Simulation summary

* second intermediate in the aqueous cleavage of the Si-O bond of Si(NH2)(OH)2-OSiH3 (a cluster model of silicon oxynitride) by water (helped by H3PO4), 3 further explicit waters, etchant at 1 mol/L, associative path; at this point: adduct: B3LYP-D4/C-PCM d(Si–O) for the bond to the leaving group 1.730 angstrom
* substitutional Co on Cu sites at the (112)[1-10] symmetric tilt grain boundary of θ-phase CuAl2, Γ = 1/0.83 atoms/nm²: GGA-PBEsol (remark: not checked against measurements; the fracture surfaces are metastable) change in Griffith work of interfacial separation per solute atom (Rice-Wang, negative if embrittling), solute at the energetically preferred site on either fracture surface 0.55 eV
* Al3Sc (Pm-3m), W on Al's site, rich limits set by the pure elements or spontaneous vacancies, ignoring other compounds: r²SCAN (remark: not checked against measurements) defect formation energy of dissolved W, Al-rich chemical potentials, bulk W reference 1.32 eV, defect formation energy of dissolved W, Sc-rich chemical potentials, bulk W reference 0.67 eV
* moly disilicide (I4/mmm, tetragonal), free-standing (101) nanofilm (thickness 0.59 nm), atomic layers: 6, termination: Si on Mo (both surfaces), as-cut outer layer spacing: 0.99 Å: r²SCAN (remark: this method missed its lab check on elements' work functions) electron work function 5.01 eV
* reaction Ta((CH3)3CN)(N(CH3)2)3* → Ta(N(CH3)2)3* + (CH3)3CN* on Al-terminated Al3Ta(110): harmonic transition-state theory on rev-vdW-DF2 (remark: this method missed its lab check on barriers) base-10 logarithm of the forward reaction rate constant in s⁻¹ at 200 °C -2.9, base-10 logarithm of the forward reaction rate constant in s⁻¹ at 300 °C -0.2, base-10 logarithm of the forward reaction rate constant in s⁻¹ at 400 °C 1.7, log10 of the reverse rate coefficient in s⁻¹ per surface site at 300 °C, for unit coverages of the reacting species -3.2, log10 of the reactive uptake coefficient per gas-surface collision at T = 300 °C -1.5
* Pt(MeCp)Me3 adsorbed on bare W(110), coverage 0.88 per nm², intact: r2SCAN+rVV10 (remark: partly dissociated, with a bond stretched by over 18%; at best metastable, as a reacted form is lower in r2SCAN+rVV10) deformation energy of the surface 0.48 eV, molecular deformation energy on adsorption 5.49 eV, ΔE_int of the deformed adsorbate and slab -8.75 eV, non-local dispersion part of the adsorption energy -1.19 eV
* a single W adatom on one layer of pseudomorphic Ru on Rh(111): GGA-PBEsol (remark: the added element's arrangement is assumed) shortest interatomic distance to Ru at the top of the lowest hopping barrier 2.25 angstrom, elevation above the unadsorbed surface's outermost atom at the activated state of the easiest hop 1.68 angstrom, net Bader charge at the saddle point of the lowest-energy hopping path 0.50 e, absolute Hirshfeld spin moment of the adatom at the saddle point of the easiest hop 0.00 Bohr magnetons
* amorphous In-Ga-Zn-O (In:Ga:Zn = 10:1:1), O atom (of a hydroxyl; neighbours In at 2.12 Å (which has 6 O), In at 2.20 Å (5 O); H at 0.968 Å; 0.97 Å from the defect) at an O vacancy holding two H (charge +2; as one H on metal and a hydroxyl; the missing O was bonded to 3 In; nearest metals In at 1.8 Å, In at 2.3 Å, In at 2.3 Å, In at 3.2 Å and In at 3.6 Å): HSE06 on r2SCAN geometries (remark: such values missed their lab check; a learned potential made the glass) ¹⁷O NMR quadrupolar coupling parameter C_Q -6.87 MHz, ηQ 0.68
* (111)-oriented CoSi2 with a bare surface ending in the atomic planes Si, Co, Si, Pt atom (bonded to 8 C) of intact adsorbed Pt(MeCp)Me3, adsorbed at a surface density of 0.91 × 10¹⁴ per cm²: r2SCAN on r2SCAN+rVV10 geometries net Bader charge of the platinum atom in the ground state 0.48 e
* gas-phase reaction ReBr5 → ReBr4 + Br: ωB97M(2)//PBE0-D3(BJ) (remark: a ground state's spin is unsure) BDE_298 206.9 kJ mol⁻¹
* gas-phase reaction Ru(C2H5)Cp(CO)2 + cyclo[OSiH2OSiH2OSiH2] → Ru(OSiH2OSiH2OSiH2CH2CH3)Cp(CO)2, second reactant: a molecular model of a siloxane ring of three Si; surface modeled: silica: ωB97X-D3(BJ) molar reaction entropy ΔrS at T = 298 K and p = 1 bar -157.3 J/(mol K), zero-point energy difference (products minus reactants) -0.8 kJ mol⁻¹
* elementary step MoHOCl3* + H* → MoOCl3* + H2* on Mo(110): harmonic transition-state theory on RPBE//rev-vdW-DF2 (remark: only an estimate, as no saddle converged) log₁₀(k1/s⁻¹), forward step, per site with θ = 1 for each adsorbed reactant, T = 200 °C 4.6, log₁₀(k1/s⁻¹), forward step, per site with θ = 1 for each adsorbed reactant, T = 300 °C 6.4, log₁₀(k1/s⁻¹), forward step, per site with θ = 1 for each adsorbed reactant, T = 400 °C 7.6, log10 of the reverse rate coefficient in s⁻¹ per surface site at 300 °C, for unit coverages of the reacting species 11.8
* Al2O3 (amorphous, 7.2 surface OH per nm²), N atom (bonded to 2 C and Si, and to Al of the surface) of intact adsorbed SiH(NMe2)3, adsorbed at a surface density of 0.90 × 10¹⁴ per cm²: PBEsol ΔSCF on r2SCAN+rVV10 geometries (remark: not checked against measurements; one small patch, and a learned potential made the glass; the surface is metastable, as it has a lower form) N 1s core-level shift relative to N bonded to 2 C and Si in gas-phase SiH(NMe2)3 1.11 eV
* pristine Cu(111), surface Cu atom (bonded to 9 Cu, and to O of the adsorbate; level with the adsorbate-free surface's top heavy atom; one of 5 alike) beside reacted H2O2 (split into 2 × OH (on Cu)), adsorbed at a surface density of 1.14 × 10¹⁴ per cm²: RPBE ΔSCF on r2SCAN+rVV10 geometries (remark: other products may be lower) Cu 2p3/2 binding energy (referenced to the Fermi level, calibrated to one measured line) 932.41 eV, Cu 2p3/2 relative binding energy (substrate line set to zero) -0.40 eV
* amorphous InGaZnO4 of low density (5.24 g/cm³), H on metal at an O vacancy holding one H (charge -1; with two electrons trapped on metals): r²SCAN (remark: such values missed their lab check, which had only other elements; a learned potential made the glass; some sites may ionize in a larger cell; some sites include a lasting rearrangement of the glass; most sites are probably less stable than at charge +1) ²H nuclear quadrupole coupling constant C_Q (mean absolute value, 24 sites) 0.069 MHz, magnitude of the ²H NQCC C_Q, lowest of 24 sites 0.040 MHz, ²H quadrupole coupling e²qQ/h (C_Q), largest magnitude among 24 sites 0.094 MHz, 1σ width of the distribution of ²H quadrupolar coupling (C_Q) magnitudes over 24 sites 0.015 MHz, size of the quadrupole coupling C_Q of ²H (mean over the 4 sites where it's bonded to 1 Ga) 0.077 MHz, size of the quadrupole coupling C_Q of ²H (mean over the 9 sites where it's bonded to 1 Ga and 1 Zn) 0.071 MHz
* amorphous In-Zn oxide (In:Zn = 2:1), Zn atom (neighbours O at 2.01, 2.03, 2.12 and 2.25 Å; H at 1.71 Å; nearest metal Zn at 2.88 Å; 1.71 Å from the defect) at an O vacancy holding two H (charge 0; as two H on metals; the missing O was bonded to 2 In and 2 Zn; nearest metals In at 2.1 Å, Zn at 2.2 Å, Zn at 2.3 Å, In at 2.3 Å and Zn at 3.3 Å): HSE06 on r2SCAN geometries (remark: such values missed their lab check; a learned potential made the glass) C_Q (e²qQ/h) of ⁶⁷Zn -21.3 MHz, ηQ 0.25
* the aqueous equilibrium [Sn(OH)2(H2O)] ⇌ [Sn(OH)3]⁻ + H⁺: PBE0-D3(BJ)/SMD//B3LYP-D4 with no outer waters and a literature proton hydration energy (remark: the same calculation in ωB97M-V/SMD missed its lab check; the method's mean absolute error on like measurements is 4.1 log units) ionisation constant pKa at 25 °C 9.3
* MFM capacitor at 0 V (ferroelectric: Pca21 Hf0.5Zr0.5O2 (001), both electrodes: Si-terminated CoSi2 (001)), 8 cation planes thick, ordered alloy, fluorite-type CoSi2 strained to fit the film, abrupt single-domain model, polarization counted from cubic fluorite, with 1 O removed for each outermost cation at its top interface, polarized toward the top interface, at the interface that the polarization points away from: r2SCAN+rVV10 (remark: not checked against measurements; the electrode is strained by up to 5.1%) N_contacts/A for Hf(film)–Si(electrode) 11.4 per nm², minimum Hf(film)–Si(electrode) interatomic distance d_min 3.17 angstrom, average contact length d_avg from hafnium in the film to silicon in the electrode 3.30 angstrom
* amorphous oxide of Ga and Zn in the atomic ratio 5:1, Zn atom (bonded to 5 O; to 4 O without the defect; 2.72 Å from the defect) at interstitial H (charge -1; as a hydroxyl; nearest metals Ga at 2.6 Å, Zn at 2.7 Å, Ga at 3.1 Å, Ga at 3.2 Å and Ga at 3.3 Å): LAK on r2SCAN geometries (remark: such values missed their lab check; a learned potential made the glass; metals trap two of the electrons, and in HSE06 such forms are almost never as stable as charge +1; includes a lasting rearrangement of the glass) C_Q (e²qQ/h) of ⁶⁷Zn 15.8 MHz
* gaseous Ta(NtBu)Cl, name: (tert-butylimido)chlorotantalum: B2GP-PLYP-D3(BJ)//ωB97X-D3(BJ) relative electronic energy of the triplet (singlet = 0) 0.12 eV
* fluorinated monoclinic ZrO2(-111), with 18.0 F per nm², ligand transfer F* + GeCl4 → Cl* + GeFCl3, which hands Cl to a top Zr atom (originally bonded to 5 F and 3 O), 1.33 nm² cell: r2SCAN+rVV10 (remark: the starting site has a lower form; the surface is metastable, as it has a lower form) zero-point correction to the activation barrier from the adsorbed state 0.00 eV, zero-point contribution to the energy of the transition state above the separated reactants 0.02 eV, zero-point correction to the adsorption energy before reaction 0.01 eV, ΔZPE of reaction (separated reactants → separated products) 0.00 eV
* bare NiAl (110) substrate, surface Al atom (bonded to 6 Ni and 4 Al, and to S of the adsorbate; level with the adsorbate-free surface's top heavy atom; one of 2 alike) beside adsorbed atomic S, adsorbed at a surface density of 1.08 × 10¹⁴ per cm²: r2SCAN ΔSCF on r2SCAN+rVV10 geometries (remark: its lab check passed, but had no case like this; its calibration, in a metal, may not carry over) Al 2p3/2 binding energy (referenced to the Fermi level, calibrated to one measured line) 72.78 eV
* the aqueous cleavage of the In-P bond of InCl2(H2O)-PH2 (a cluster model of InP) by HBr, 3 further explicit waters, etchant at 1 mol/L, its parts already together, a path on which the metal first binds the new group: PBE0-D3(BJ)/SMD//B3LYP-D4 (remark: this method missed its lab check; includes the metal's uptake of water; the metal may hold too few waters) relative Gibbs energy of the post-reaction complex (25 °C, separated reactants as zero) -9.2 kJ mol⁻¹
* a-HfO2 with an OH site density of 6.7 sites/nm², reaction O-H* + AlMe2(OiPr) → O-AlMe2* + iPrOH (AlMe2(OiPr) = isopropoxodimethylaluminium), 1.19 nm² surface unit cell: r2SCAN+rVV10 (remark: this method missed its lab check on barriers; one patch of a glass that a learned potential made) transition-state level, with the zero of energy at the separated reactants -2.28 eV